At the GGA-PBEsol level, YAlSe3 [R-3c] shows a ΔE relative to Imma of 15.78 meV per atom.